Computed values

r²SCAN+rVV10 gives HfO2-SiO2-Ta2O5 glass (molar ratio 51.3:46.2:2.6) (remark: a learned potential made the glass) an electronic contribution to the dielectric constant of 3.23 and a total static dielectric constant of 10.5.
r²SCAN+rVV10 predicts that amorphous Nb57La43 oxide (remark: a learned potential made the glass) has an electronic contribution to the dielectric constant of 4.25 and a total static dielectric constant of 23.8.
r²SCAN+rVV10 predicts that amorphous Si oxynitride with 15% N (remark: a learned potential made the glass) has an electronic contribution to the dielectric constant of 2.40 and a total static dielectric constant of 4.34.
r²SCAN+rVV10 predicts that HfO2-Nb2O5 glass (molar ratio 80.2:19.8) (remark: a learned potential made the glass) has an electronic contribution to the dielectric constant of 4.52 and a total static dielectric constant of 20.9.
r²SCAN+rVV10 predicts that MgO-doped SiO2 glass (18 mol% MgO) (remark: a learned potential made the glass) has an electronic contribution to the dielectric constant of 2.25 and a total static dielectric constant of 4.68.
r²SCAN+rVV10 predicts that Si0.76B0.24O1.56N0.21 glass (remark: a learned potential made the glass; the cells have voids) has an electronic contribution to the dielectric constant of 2.28 and a total static dielectric constant of 4.00.
r²SCAN+rVV10 gives amorphous Hf60Al20Zr20 oxide (remark: a learned potential made the glass) an electronic contribution to the dielectric constant of 4.31 and a total static dielectric constant of 21.5.
r²SCAN+rVV10 gives SiO2-BaO-B2O3 glass (molar ratio 78.3:15.9:5.8) (remark: a learned potential made the glass) an electronic contribution to the dielectric constant of 2.36 and a total static dielectric constant of 5.69.